{"compound": "RbNa2AgF8", "space_group": "P-1", "method": "r2SCAN", "mean atomic volume [Å³/atom]": 15.4}
{"compound": "MnNbVSe4", "space_group": "Cm, monoclinic", "method": "r2SCAN", "second-order elastic constant C46 [GPa]": 1.4}
{"compound": "W2Ir2PtB5", "space_group": "Imm2, orthorhombic", "method": "r2SCAN", "distance between nearest boron atoms [angstrom]": 1.77, "shortest Ir–B bond length [angstrom]": 2.18, "shortest W–B bond length [angstrom]": 2.19, "shortest Pt–B bond length [angstrom]": 2.23}
{"compound": "Sc5HfN6", "space_group": "C2/m", "method": "r2SCAN", "R(450 nm) [%]": 27, "R(550 nm) [%]": 17, "R(633 nm) [%]": 10, "R(650 nm) [%]": 8}
{"compound": "Cu4AuAl", "space_group": "C2/m", "method": "r2SCAN", "average Cu Bader charge [e]": -0.13, "average Au Bader charge [e]": -1.05, "average Al Bader charge [e]": 1.58}
{"compound": "Sc2RuC2", "space_group": "P4/mbm, tetragonal", "method": "r2SCAN", "average volume of scandium atoms by Bader partitioning [Å³]": 9.0, "average volume of ruthenium atoms by Bader partitioning [Å³]": 16.9, "average volume of carbon atoms by Bader partitioning [Å³]": 11.1}
{"compound": "MoRh4Ir", "space_group": "Cmmm, orthorhombic", "method": "r2SCAN", "remark": "metallic, and in good metals electrons carry most of the heat", "ratio of bulk modulus to shear modulus": 1.74, "longitudinal sound velocity [km/s]": 6.13, "S-wave velocity VS [km/s]": 3.49, "vm [km/s]": 3.88, "ΘD [K]": 479, "minimum lattice contribution to the thermal conductivity [W m⁻¹ K⁻¹]": 1.3}
{"compound": "LaIrGa5", "space_group": "P4/mmm, tetragonal", "method": "r2SCAN", "unscreened free-carrier plasma energy ħω_p [eV]": 4.92, "lowest bare plasma energy over all polarisations [eV]": 4.00, "energy of the lowest plasmon mode [eV]": 13.79, "−ε′/ε″ (633 nm)": 0.19, "absorptance averaged over the solar spectrum in the opaque limit [%]": 40, "luminous transmittance T_lum for a 10 nm thin film [%]": 25}
{"compound": "MgGa5", "space_group": "C2/m, monoclinic", "method": "r2SCAN", "ρλ along the worst axis [×10⁻¹⁶ Ω m²]": 8.34}
{"compound": "TaVIr2", "space_group": "P4/mmm, tetragonal", "method": "r2SCAN", "interband part of Im ε(ω) at a photon energy of 3 eV": 28, "interband part of Im ε(ω) at a photon energy of 5 eV": 15}
{"compound": "K2Zn(H2P2O7)2·2H2O", "space_group": "P-1, triclinic", "method": "r2SCAN", "effective mass of holes at 5° to the b-axis [m_0]": 5.4, "mh at 15° to [001] [m_0]": 7.6}
{"compound": "C18H18CuN8O16", "space_group": "P-1", "method": "r2SCAN+rVV10", "volume magnetization μ0M [T]": 0.020}